{"formula": "cubic GaAs", "case": "(110) facet, 16.3 Å slab", "xc": "LDA", "ionization potential [eV]": 5.06, "measured": "ionisation energy 5.56 eV (single crystal, (110) face, cleaved surface, photoelectric yield)"}
{"formula": "BiSbTe3", "sg": "P2/m", "xc": "HSE06", "calculated bandgap [eV]": 0.34}
{"formula": "SiGeO4", "sg": "Cmmm", "case": "(100) facet, 12.3 Å slab", "xc": "HSE06@PBE", "calculated Eg^dir [eV]": 4.451}
{"formula": "YNbO4", "sg": "P2_1", "xc": "PBE", "lattice constant a [Å]": 5.243, "cell length b [Å]": 5.221, "lattice constant c [Å]": 5.427, "mass per unit volume [g/cc]": 5.553, "mean distance to the closest neighbouring atom [Å]": 2.018, "angle β between the conventional lattice vectors a and c [°]": 98.30, "measured": "YNbO4 (C2/c): density 5.52 g/cm³"}
{"formula": "In2GaP2As", "sg": "Imm2", "case": "P_Ga⁰ center, supercell of 30 atoms", "xc": "LDA", "mean outward displacement of first-shell atoms from the defect site [Å]": 0.017, "maximum displacement of a host atom from its unrelaxed position [Å]": 0.187}
{"formula": "Fe2PtPd", "sg": "P4/mmm", "case": "(110) facet, 7.7 Å slab", "xc": "EAM (force field)", "surface energy γ [J/m^2]": 2.18}
{"formula": "HfZr2GeO8", "sg": "Pm", "case": "V_O⁰ center (site 4 of 8), supercell of 24 atoms", "xc": "PBEsol", "mean outward displacement of first-shell atoms from the defect site [Å]": 0.117, "maximum displacement of a host atom from its unrelaxed position [Å]": 0.854}
{"formula": "moncheite (PtTe2)", "case": "V_Te⁰ center, platinum-rich, 27 atoms/cell", "xc": "PBE", "remark": "doubtful: it includes the strain energy of another functional's geometry", "E_form [eV]": 1.15}